First-principles data

Calculations on the (11-21) facet of C40 Ge2Ta with RPBE yield a ΔE_ads of undissociated N2 at the RPBE level of -0.68 eV.

With r²SCAN, we obtain for Ag3O4Sb [#218] an E_f of -0.64 eV per atom.